Computed values

r²SCAN on r²SCAN+rVV10 geometries run on a-Y₂Si₂O₇, one Ne atom, at one cell's bottleneck, in a ring of 2 Y, 2 Si and 4 O atoms, centred 1.51 Å from the nearest atom of the undisturbed glass, closest contact Ne to O 2.22 Å (remark: not checked against measurements; a learned potential made the glass; bonds of the glass change) finished: overall permeation barrier along the optimal minimum-energy path (MEP) through the glass, referenced to the isolated gas species = 2.07 eV, overall diffusion barrier along the optimal minimum-energy path (MEP) through the glass, referenced to the lowest-energy site = 1.97 eV
PBE0-D3(BJ) on r²SCAN+rVV10 geometries run on silicon-rich amorphous SiN:H containing 13 at.% hydrogen (modeled as Si₅₂N₅₆H₁₆), one NH3 molecule (remark: not checked against measurements; the glass is a bond-switching model; for the intact gas, which may also react with the glass; in some cells the gas only turns or shifts at the saddle, or a lower path may be missing, or the gas reacts beyond the saddle, or one of the path's saddles is unconfirmed, so the barrier may be too low) finished: median E_a for permeation (highest transition state on the easiest route through the glass vs. the free gas, n = 5 cells) = 2.91 eV, diffusion energy barrier ΔE_diff (top of the easiest pathway through the glass, with the lowest-energy site as zero), median value for 5 cells = 3.55 eV
rev-vdW-DF2 on r²SCAN+rVV10 geometries run on amorphous Ta2O5, one Ne atom, at one cell's bottleneck, in a ring of 5 Ta and 5 O atoms, centred 1.79 Å from the nearest atom of the undisturbed glass, closest contact Ne to O 2.19 Å (remark: not checked against measurements; a learned potential made the glass) finished: overall permeation barrier along the optimal minimum-energy path (MEP) through the glass, referenced to the isolated gas species = 2.15 eV, overall diffusion barrier along the optimal minimum-energy path (MEP) through the glass, referenced to the lowest-energy site = 2.00 eV
rev-vdW-DF2 on r²SCAN+rVV10 geometries run on amorphous SiO_x network with stoichiometry x = 1.5 (represented by Si₄₄O₆₆), one HF molecule, at one cell's bottleneck, in a ring of 7 Si and 5 O atoms, centred 2.16 Å from the nearest atom of the undisturbed glass, closest contact H to O 1.61 Å (remark: not checked against measurements; the glass is a bond-switching model) finished: overall permeation barrier along the optimal minimum-energy path (MEP) through the glass, referenced to the isolated gas species = 0.14 eV, overall diffusion barrier along the optimal minimum-energy path (MEP) through the glass, referenced to the lowest-energy site = 0.66 eV
rev-vdW-DF2 on r²SCAN+rVV10 geometries run on amorphous MgSiO3, one Ne atom, at one cell's bottleneck, in a ring of 1 Mg, 4 Si and 5 O atoms, centred 1.77 Å from the nearest atom of the undisturbed glass, closest contact Ne to O 2.28 Å (remark: not checked against measurements; a learned potential made the glass) finished: overall permeation barrier along the optimal minimum-energy path (MEP) through the glass, referenced to the isolated gas species = 1.90 eV, overall diffusion barrier along the optimal minimum-energy path (MEP) through the glass, referenced to the lowest-energy site = 1.83 eV
rev-vdW-DF2 on r²SCAN+rVV10 geometries run on methylated silica glass (SiCOH) with equal numbers of methyl groups and Si atoms (simulation cell Si₂₂C₂₂O₃₃H₆₆), one Cl2 molecule, bottleneck geometry for a single cell: centre to nearest atom of the empty glass 1.17 Å, shortest guest–glass separation Cl···H 2.51 Å (remark: not checked against measurements; the glass is a bond-switching model; for the intact gas, which may also react with the glass; one of the path's saddles is unconfirmed, so the barrier may be too low; the top is approximate, as no saddle converged) finished: overall permeation barrier along the optimal minimum-energy path (MEP) through the glass, referenced to the isolated gas species = 0.51 eV, overall diffusion barrier along the optimal minimum-energy path (MEP) through the glass, referenced to the lowest-energy site = 1.00 eV
r²SCAN+rVV10 run on borophosphosilicate glass with three B and two P to 14 Si (modelled as Si28B6P4O75), one NO molecule, at one cell's bottleneck, in a ring of 7 Si, 1 B, 1 P and 9 O atoms, centred 2.21 Å from the nearest atom of the undisturbed glass, closest contact N to B 2.52 Å (remark: not checked against measurements; the glass is a bond-switching model; the search can miss sites where the gas takes an electron or reacts) finished: overall permeation barrier along the optimal minimum-energy path (MEP) through the glass, referenced to the isolated gas species = 0.39 eV, overall diffusion barrier along the optimal minimum-energy path (MEP) through the glass, referenced to the lowest-energy site = 0.74 eV, zero-point contribution to the permeation barrier = 0.05 eV
rev-vdW-DF2 on r²SCAN+rVV10 geometries run on amorphous TiSi2O6, one H2O molecule, at one cell's bottleneck, in a ring of 3 Ti, 6 Si and 9 O atoms, centred 2.05 Å from the nearest atom of the undisturbed glass, closest contact H to O 1.85 Å (remark: not checked against measurements; a learned potential made the glass; bonds of the glass change; a lower path may be missing) finished: overall permeation barrier along the optimal minimum-energy path (MEP) through the glass, referenced to the isolated gas species = 0.36 eV, overall diffusion barrier along the optimal minimum-energy path (MEP) through the glass, referenced to the lowest-energy site = 1.74 eV
PBE0-D3(BJ) on r²SCAN+rVV10 geometries run on amorphous Nb2O5, one triplet O2 molecule, at one cell's bottleneck, centred 1.9 Å from the nearest atom of the undisturbed glass, closest contact O to O 2.32 Å (remark: not checked against measurements; a learned potential made the glass; the search can miss sites where the gas takes an electron or reacts; what the saddle joins is unconfirmed; the top is approximate, as no saddle converged) finished: overall permeation barrier along the optimal minimum-energy path (MEP) through the glass, referenced to the isolated gas species = 2.53 eV, overall diffusion barrier along the optimal minimum-energy path (MEP) through the glass, referenced to the lowest-energy site = 2.44 eV
r²SCAN+rVV10 run on amorphous SiO2 of ordinary density, built by bond switching, one HCl molecule, at one cell's bottleneck, in a ring of 9 Si and 9 O atoms, centred 1.92 Å from the nearest atom of the undisturbed glass, closest contact H to O 2.20 Å (remark: not checked against measurements; the glass is a bond-switching model) finished: overall permeation barrier along the optimal minimum-energy path (MEP) through the glass, referenced to the isolated gas species = 1.32 eV, overall diffusion barrier along the optimal minimum-energy path (MEP) through the glass, referenced to the lowest-energy site = 1.77 eV, zero-point contribution to the permeation barrier = 0.07 eV
PBE0-D3(BJ) on r²SCAN+rVV10 geometries run on a-MgAl₂O₄, one N2 molecule, at one cell's bottleneck, in a ring of 4 Al, 1 Mg and 5 O atoms, centred 1.09 Å from the nearest atom of the undisturbed glass, closest contact N to Mg 2.26 Å (remark: not checked against measurements; a learned potential made the glass; bonds of the glass change; a lower path may be missing) finished: overall permeation barrier along the optimal minimum-energy path (MEP) through the glass, referenced to the isolated gas species = 4.51 eV, overall diffusion barrier along the optimal minimum-energy path (MEP) through the glass, referenced to the lowest-energy site = 2.61 eV
r²SCAN on r²SCAN+rVV10 geometries run on a-Zr₂Al₂O₇, one triplet O2 molecule, at one cell's bottleneck, in a ring of 4 Al, 3 Zr and 7 O atoms, centred 1.49 Å from the nearest atom of the undisturbed glass, closest contact O to Al 2.04 Å (remark: not checked against measurements; a learned potential made the glass; bonds of the glass change; the search can miss sites where the gas takes an electron or reacts; for the intact gas, which may also react with the glass; the gas is partly an ion, which semilocal DFT favours; a lower path may be missing) finished: overall permeation barrier along the optimal minimum-energy path (MEP) through the glass, referenced to the isolated gas species = 4.69 eV, overall diffusion barrier along the optimal minimum-energy path (MEP) through the glass, referenced to the lowest-energy site = 3.76 eV